DFT results

non-crystalline In–Ga–Zn oxide with [In]:[Ga]:[Zn] = 1:1:2, Ga atom (neighbours O at 1.83, 1.83, 1.86 and 1.88 Å; nearest metal In at 3.18 Å; 7.27 Å from the defect) at an O vacancy (charge +1; the missing O was bonded to 2 Ga and 1 Zn; nearest metals Ga at 1.9 Å, Zn at 2.3 Å, Ga at 2.4 Å, Zn at 3.1 Å and Ga at 3.5 Å) by r2SCAN (remark: a learned potential made the glass; this form is never the stable one in HSE06) => Ns↑ − Ns↓ in the atom's PAW sphere 0.006 electrons, p-orbital spin population in the atom's PAW sphere 0.008 electrons, d-projected spin population within the atomic PAW sphere 0.001 electrons
H/Si(110) (H-capped everywhere but the reacting site), band of the antisymmetric Ga-C stretch of CH3 bonded to Ga (one mode per cell) at the reacting site after the step Ga(CH3)3(g) → Ga(CH3)2* + CH3* (at two bonded surface atoms (bare Si and bare Si)), 1.3 nm² per periodic cell by r²SCAN+rVV10 (remark: the product may have lower forms) => bond length averaged over the stretching bonds 1.969 angstrom, longitudinal interatomic force constant (Cartesian IFC) of the bond 11.2 eV/Å²
Re (P6_3/mmc, No. 194), unsupported (0001) film with a thickness of 2.9 nm, made, conduction along [11-20] at 300 K, 13 atomic planes thick by PBEsol + non-self-consistent spin-orbit coupling on rescaled r²SCAN geometries (remark: not checked against measurements; a lower magnetic state may have been missed) => conductance per unit width in the ballistic limit (Fermi energy shifted by -0.2 eV) 44.2 G₀/nm, conductance per unit width in the ballistic limit (Fermi energy shifted by -0.1 eV) 41.3 G₀/nm, conductance per unit width in the ballistic limit (Fermi energy shifted by +0.1 eV) 36.4 G₀/nm, conductance per unit width in the ballistic limit (Fermi energy shifted by +0.2 eV) 35.3 G₀/nm
In-Zn-O in the amorphous phase (In:Zn at. ratio 5:1), O atom (neighbours In at 2.10 Å (which has 5 O), Zn at 2.10 Å (4 O), In at 2.11 Å (6 O), In at 2.40 Å (6 O); 3.01 Å from the defect) at an O vacancy holding one H (charge +1; as H on metal; the missing O was bonded to 4 In; nearest metals In at 2.0 Å, In at 2.4 Å, In at 2.5 Å, In at 2.7 Å and Zn at 3.1 Å) by r2SCAN (remark: such values missed their lab check; a learned potential made the glass) => nuclear quadrupole coupling constant C_Q of ¹⁷O 4.89 MHz, electric field gradient asymmetry parameter 0.13